crystal	system	method	remark	result
a-InGaZnO (In:Ga:Zn = 1:3:6)	Zn atom (bonded to 4 O; 2.85 Å from the defect) at an O vacancy holding one H (charge +1; as H on metal; the missing O was bonded to 1 In, 1 Ga and 2 Zn; nearest metals Zn at 1.9 Å, Zn at 2.0 Å, Ga at 2.4 Å, In at 2.4 Å and Zn at 2.9 Å)	r²SCAN	such values missed their lab check; a learned potential made the glass	nuclear quadrupole coupling constant C_Q of ⁶⁷Zn 30.0 MHz; quadrupolar asymmetry parameter ηQ 0.20
a free-standing (111) film of 6 cation layers cut from polar orthorhombic (Pca21) ZrO2	polar axis c, with 1 × (OH⁻ added on the positive face and H⁺ added on the negative face), doped with 2 Gd for Zr and 1 O vacancy per 46 Å² cell, dopants in the outermost cation layer at the polarization's negative face	r2SCAN on r2SCAN+rVV10 geometries	the same calculation in r2SCAN+rVV10 missed its lab check; includes a lasting rearrangement of the host; the doped film is only metastable with the dopants in the middle	dopant segregation energy ΔE_seg from the slab centre (negative when favoured) -0.636 eV per Gd
unsupported thin film of zincblende GaN (F-43m) cut parallel to (110), 10 cation layers thick	indexing cell 4.5 × 4.5 × 4.5 Å, surface cell 2×2, H2O coverage per face: 6 per 57 Å²	r2SCAN on r2SCAN+rVV10 geometries	not checked against measurements	total energy referenced to the bulk P63mc wurtzite crystal and isolated H2O molecules (T = 0 K) -182.0 meV per cation; ΔE_parent−wz with bulk wurtzite (P63mc) as reference 13.8 meV per cation
the reaction SiH3* → SiH2* + H* on Si-terminated IrSi(011) (axes b < a < c) precovered with 15.3 Si per nm²	1.57 nm² cell	RPBE//rev-vdW-DF2	not checked against measurements; the surface itself rearranges; the layer is metastable	reaction energy with each species adsorbed separately -0.49 eV